{"compound": "Mg2RuGa3", "space_group": "R-3m", "system": "neutral Ga-on-Ru antisite, 24-atom cell", "method": "r²SCAN", "mean outward relaxation of the nearest neighbours around the defect [Å]": 0.023, "maximum change in position of a host atom [Å]": 0.066}
{"compound": "BiAs2SbSe2Te4", "space_group": "No. 6", "method": "r2SCAN+D3(BJ)", "V/N [Å³/atom]": 29.2}